When the etch step *HfBr + HBr(g) → *HfBr-Br + H (on 1 O) (HBr splitting its H-Br bond; once the site has reacted with 1 HBr) on uncovered monoclinic HfO2 (-111) (1.31 nm^2 surface supercell) is calculated with r2SCAN+rVV10, the change in zero-point energy on adsorption, before reaction is 0.03 eV.

When the reaction B2H6(g) → BH3* + BH3(g) (dissociative adsorption; one BH3 stays on the C atom) at the two atoms of one dimer (bare Si and bare C) on otherwise H-covered Si(001)-2×1 (2.36 nm² cell) is calculated with r2SCAN+rVV10, the zero-point vibrational contribution to ΔE_ads in the pre-reaction state is 0.02 eV.

When the reaction GeH2(g) → GeH2* (addition to dangling bonds; the Ge atom bridges the two sites) at the two atoms of one dimer (bare Si and bare Si) on Si(001)-(2×1):H surface, apart from the reacting sites (periodic surface cell, 2.36 nm²) is calculated with r2SCAN+rVV10 (remark: one of the step's bonds has already formed), the zero-point vibrational contribution to ΔE_ads in the pre-reaction state is 0.10 eV.

When the reaction O-H* + CoCp2 → O-Co(C5H5)* + CpH (first ligand exchange) on hydroxylated α-Al2O3(0001) with 15.3 bridging OH/nm² (periodic surface cell, 1.37 nm²) is calculated with r2SCAN+rVV10, the zero-point vibrational contribution to ΔE_ads in the pre-reaction state is 0.02 eV.